Simulation summary

We ran BEEF-vdW on rev-vdW-DF2 geometries on an ordered monolayer of the thiol C2H6S (R-SH → RS* + ½ H2, R = ethyl) on bare Ir(111) (4.49 molecules per nm², 2 per cell) (remark: not checked against measurements) and found that its substrate workfunction (WF) before SAM deposition is 5.72 eV.

When an ordered monolayer of the thiol C2H6S (R-SH → RS* + ½ H2, R = ethyl) on clean aluminum (111) surface (molecular coverage 4.84 nm⁻², 1 per periodic cell) is calculated with r2SCAN+rVV10 on rev-vdW-DF2 geometries (remark: not checked against measurements), the substrate workfunction (WF) before SAM deposition is 4.20 eV.